Calculated properties

[DD-RSH-CAM+SOC] NaLuRuH6 in F-43m: calculated direct gap Eg,dir = 5.109 eV
[AM05] AlSb in F-43m, +1.5% biaxial strain in the (110) plane: calculated direct gap Eg,dir = 1.170 eV [experiment: unstrained AlSb (zincblende, F-43m): smallest direct gap 2.22 eV (298 K, electroreflectance)]
[HSE06] Zn7Se3Te4 in R3m: calculated direct gap Eg,dir = 1.432 eV, orientationally averaged effective hole mass (harmonic average) = 0.317 m_e
[LDA] gamma-InSe in R3m, +3.38% shear strain between [1-100] and [11-20]: calculated direct gap Eg,dir = 0.192 eV [experiment: unstrained InSe (rhombohedral, R3m): smallest direct gap 1.35 eV]
[MS2] Al3PAsSb in P3m1, +1.6% biaxial strain in the (11-20) plane: calculated direct gap Eg,dir = 1.073 eV
[PBE0] MoSi2-type FeAl2: calculated direct gap Eg,dir = 2.264 eV
[PBE0] gold indium iodide (AuInI4) in I-4, fixed AgInI4 cell: calculated direct gap Eg,dir = 3.300 eV
[M06] calcium zirconium oxide (Ca2ZrO4) in Pbam: calculated direct gap Eg,dir = 6.156 eV
[HSE06] CsLaS2 in R-3m: calculated direct gap Eg,dir = 3.558 eV
[LDA] arsenic triselenide (As2Se3) in P-3m1: calculated direct gap Eg,dir = 0.259 eV [experiment: As2Se3 (phase not stated): smallest direct gap 2.2 eV (single crystal, optical absorption and photoconduction)]
[PBE0] Rb2NaInI4 in P2/m, -0.75% biaxial strain in the (100) plane: calculated direct gap Eg,dir = 4.256 eV
[HISS] francium rubidium silver telluride (FrRbAg2Te2) in P-3m1: calculated direct gap Eg,dir = 1.536 eV
[OFR2] In2Ga2PSb3 in Cm (remark: doubtful: the gap is so narrow that the bands may be crossed or inverted): calculated direct gap Eg,dir = 0.045 eV
[DD-RSH-CAM] Zn6S2TeSe3 in P1, +0.75% [001] uniaxial strain: calculated direct gap Eg,dir = 2.929 eV
[HSE06] GaAl2P2As in P3m1, +2% uniaxial strain along [11-20]: calculated direct gap Eg,dir = 2.342 eV
[HSE06] Ca4PAsO in I4mm: calculated direct gap Eg,dir = 2.297 eV